Compound, Space group, Method, L*, CIELAB a*, CIELAB b*, Chroma C*
Y3Sb2Se, P-3m1, r²SCAN+rVV10, 66, -3, -2, 4